| formula | symmetry | system | theory | remark | energy of formation [eV] |
|---|---|---|---|---|---|
| Sc<sub>4</sub>InGeC<sub>2</sub> | P-6m2, #187 | neutral indium antisite on the scandium site (site 1 of 2), vs. pure elements, 32 atoms/cell | optB88-vdW | doubtful: it includes the strain energy of another functional's geometry | 2.77 |
| Nb<sub>2</sub>Mn<sub>3</sub>Ir | P6<sub>3</sub>/mmc, #194 | neutral iridium antisite on the manganese site, vs. pure elements, 36 atoms/cell | r2SCAN | doubtful: the cells may be in different spin or electronic states, so their differences needn't come from the stated change | -0.76 |
| NbMo<sub>8</sub> | I4/mmm, #139 | neutral carbon interstitial, Nb-rich environment, 27 atoms per supercell | SevenNet-l3i5 (machine-learned potential) | - | 0.51 |
| Cu<sub>2</sub>HgO<sub>4</sub> | I4<sub>1</sub>/amd, #141 | neutral hydrogen interstitial, vs. pure elements, 28 atoms/cell | r2SCAN | - | -0.89 |
| RhPtPd<sub>6</sub> | P4/mmm, #123 | neutral rhodium vacancy, vs. pure elements, 32 atoms/cell | r2SCAN | - | 0.92 |
| BaB<sub>6</sub> | Pm-3m, #221 | neutral barium vacancy, Ba-rich environment, 56 atoms per supercell | r2SCAN | - | 6.02 |
| Sc<sub>6</sub>BSe<sub>5</sub> | C2/m, #12 | neutral selenium interstitial, vs. pure elements, 36 atoms/cell | r2SCAN+D3(BJ)-ATM | - | 2.22 |
| Zr<sub>2</sub>WMoC<sub>4</sub> | P2/m, #10 | neutral zirconium antisite on the tungsten site, vs. pure elements, 32 atoms/cell | HSE06 | doubtful: it includes the strain energy of another functional's geometry | -1.89 |
| Mo<sub>2</sub>STe<sub>3</sub> | P3m1, #156 | neutral oxygen interstitial, vs. pure elements, 36 atoms/cell | r2SCAN+rVV10 | - | 1.06 |
| Pd3Al | P4/mbm | neutral Al-on-Pd antisite (12-fold site), 32-atom cell, Pd-rich | r2SCAN+SOC | doubtful: it includes the strain energy of another functional's geometry | 1.51 |
| InAlSe3 | Cmc21 | neutral In-on-Al antisite, 30-atom cell, from the pure elements | SevenNet-l3i5+D3(BJ) (machine-learned potential) | - | 0.86 |
| Rh5NiS8 | I-4m2 | neutral Ni-on-S antisite (next to 1 Ni and 3 Rh), 28-atom cell, from the pure elements | MS-PBEl | doubtful: it includes the strain energy of another functional's geometry | 2.82 |
| MgPd<sub>5</sub>Ga | P4/mmm, #123 | neutral palladium vacancy (11-fold site), vs. pure elements, 28 atoms/cell | r2SCAN | - | 1.16 |
| Ag<sub>5</sub>Cu<sub>2</sub> | C2/m, #12 | neutral copper vacancy, Cu-rich environment, 35 atoms per supercell | r2SCAN | - | 0.45 |
| Ca<sub>5</sub>SbP<sub>2</sub> | I4/mcm, #140 | neutral calcium interstitial, vs. pure elements, 32 atoms/cell | PBEsol | - | 2.46 |
| Ba2SrIn | P4mm | neutral C interstitial, 32-atom cell, from the pure elements | PET-OMat-S (machine-learned potential) | - | 1.24 |